Simulation summary

We ran HSE06 on the (010) surface of HfFeB4 (Cmmm) (9.0 Å film) and found that its WF is 4.8 eV.

As measured, V2O3 (R-3c) has a work function of 4.9 eV (average for clean surface). When the (10-11) surface of karelianite (V2O3) (4.0 Å film) is calculated with r2SCAN, the WF is 4.1 eV.

When the (10-11) surface of Cu3Si2 (R-3m, #166) (4.6 Å film) is calculated with PBEsol, the WF is 4.3 eV.

When the (10-10) surface of Mg3Sc3CuGe2 (P-62m, #189) (12.1 Å film) is calculated with vdW-DF-C09, the WF is 2.8 eV.

We ran PBEsol on the (10-10) surface of Ni2AuIn (P6mm, #183) (14.6 Å film) and found that its WF is 4.6 eV.

We ran HSE06 on the (110) surface of CoNi2B (Cmcm) (5.2 Å film) (remark: doubtful: the cells may be in different spin or electronic states, so their differences needn't come from the stated change) and found that its WF is 4.6 eV.

We ran r2SCAN on a (001)-oriented film of ZrIr4Sn6 (about 10 Å thick (on the ordered crystal's own axes), with Pb for the outermost Sn) and found that its WF is 4.2 eV.

When the (010) surface of Hf2TaMoSi2 (Pmc21, #26) (16.5 Å film) is calculated with r2SCAN, the WF is 4.1 eV.

We ran mBEEF on the (0001) surface of Ca2Pd6Si (R-3m, #166) (10.1 Å film) and found that its WF is 4.5 eV.

When the (100) surface of BaMg2AgSi (I4mm, #107) (9.1 Å film) is calculated with PBEsol, the WF is 3.2 eV.

We ran r2SCAN on the (100) surface of ScZrSi (P4/nmm, #129) (12.0 Å film) and found that its WF is 3.4 eV.

We ran PBEsol on the (0001) surface of Mn2Ga2Si (P-3m1) (10.0 Å film) and found that its WF is 4.5 eV.